{"compound": "the reaction Ru(acac)2(CO)2* → Ru(acac)2(CO)* + CO* on Ru(10-15) precovered with 1.2 acac per nm²", "system": "1.69 nm² cell, acac: acetylacetonate", "method": "harmonic transition-state theory on r²SCAN+rVV10//rev-vdW-DF2", "remark": "the same calculation in rev-vdW-DF2 missed its lab check on clean surfaces' barriers; any barrier to entering the layer is left out; may be too fast, as any rise to the separated fragments isn't counted", "log10 of the reactive uptake coefficient at 300 °C, excluding site blocking by the layer": 0.0}
{"compound": "fragmentation of surface-bound Ir(CH2CHCH2)(CO)3 into surface-bound Ir(CH2CHCH2)(CO)2 and CO on the (111) face of iridium initially covered by 5.6 CO/nm²", "system": "periodic surface cell of 1.61 square nanometres", "method": "harmonic transition-state theory on optB88-vdW//rev-vdW-DF2", "remark": "the same calculation in rev-vdW-DF2 missed its lab check on clean surfaces' barriers; the barrier may be far too high, as the path may not begin at the reactant's lowest pose; may be too fast, as any rise to the separated fragments isn't counted", "log10 of the reactive uptake coefficient at 300 °C, excluding site blocking by the layer": 0.0}
{"compound": "reaction MoO2(acac)2* → MoO2(acac)* + acac* on Mo(110) precovered with 1.1 acac per nm²", "system": "1.75 nm² cell, acac: acetylacetonate", "method": "harmonic transition-state theory on rev-vdW-DF2", "remark": "this method missed its lab check on clean surfaces' barriers; the barrier may be far too high, as the path may not begin at the reactant's lowest pose; the search may have missed a lower arrangement of the layer; may be too fast, as any rise to the separated fragments isn't counted", "log10 of the reactive uptake coefficient at 300 °C, excluding site blocking by the layer": 0.0}
{"compound": "HCOOH(ads) → HCOO(ads) + H(ads) on acetylacetonate-covered Rh(111) (1.9 ligands/nm²)", "system": "1.57 nm² cell, acac: acetylacetonate", "method": "harmonic transition-state theory on optB88-vdW//rev-vdW-DF2", "remark": "the same calculation in rev-vdW-DF2 missed its lab check on clean surfaces' barriers; any barrier to entering the layer is left out", "log10 of the reactive uptake coefficient at 300 °C, excluding site blocking by the layer": 0.0}
{"compound": "reaction Si2H6* → 2 SiH3* on Si-terminated IrSi(011) (axes b < a < c) precovered with 5.1 F per nm²", "system": "periodic surface cell of 1.57 square nanometres", "method": "harmonic transition-state theory on rev-vdW-DF2", "remark": "this method missed its lab check on clean surfaces' barriers; any barrier to entering the layer is left out; only an estimate, as no saddle converged; further bonds break past the saddle", "log10 of the reactive uptake coefficient at 300 °C, excluding site blocking by the layer": -2.7}
{"compound": "reaction Al(EtCp)(CH3)2* → Al(EtCp)(CH3)* + CH3* on Al-terminated NiAl(100)", "method": "harmonic transition-state theory on r²SCAN+rVV10//rev-vdW-DF2", "remark": "the same calculation in rev-vdW-DF2 missed its lab check on barriers", "log₁₀ of the surface reaction probability per collision from the gas phase at 300 °C": 0.0}
{"compound": "MoO2Br2* → MoO2Br* + Br* over Si-terminated tetragonal MoSi2(112) in the presence of 6.5 CH3 per nm²", "system": "periodic surface cell of 1.24 square nanometres", "method": "harmonic transition-state theory on optB88-vdW//rev-vdW-DF2", "remark": "the same calculation in rev-vdW-DF2 missed its lab check on clean surfaces' barriers; the layer has a lower arrangement that the search missed; the saddle has no imaginary mode on a rigid slab; the surface itself rearranges; the layer rearranges into a higher form than its reference, and a lower one may exist; may include a further rebuilding of the surface; may be too fast, as any rise to the separated fragments isn't counted", "log10 of the reactive uptake coefficient at 300 °C, excluding site blocking by the layer": 0.0}
{"compound": "the reaction Ti(C6H6)2* → Ti(cyclo[CCHCHCHCHCH])(C6H6)* + H* on Si-terminated C54-TiSi2(111) precovered with 8.8 Cl per nm²", "system": "1.82 nm² cell", "method": "harmonic transition-state theory on RPBE//rev-vdW-DF2", "remark": "the layer has a lower arrangement that the search missed; the barrier may be far too high, as the path may not begin at the reactant's lowest pose; the surface itself rearranges; the layer rearranges into a higher form than its reference, and a lower one may exist; may include a further rebuilding of the surface; any barrier to entering the layer is left out; only an estimate, as no saddle converged; may be too fast, as any rise to the separated fragments isn't counted", "log10 of the reactive uptake coefficient at 300 °C, excluding site blocking by the layer": -20.0}